DFT results

According to PBEsol on HSE06 geometries, a substitutional cobalt atom (Co_{Ge}) in diamond-cubic germanium (at the measured lattice, charge 0, spin 1/2, about C3v symmetry, nucleus: Ge with 4 Ge at 2.44 to 2.45 Å, 4.01 Å from the atom with the most spin, mean of 3 alike) (remark: another electronic state than HSE06's; may be spin-contaminated; the isotropic part lacks core polarization) has an isotropic ⁷³Ge hyperfine constant of -19.8 MHz and a ⁷³Ge dipolar hyperfine constant T (A∥ = a_iso + 2T) of -0.95 MHz.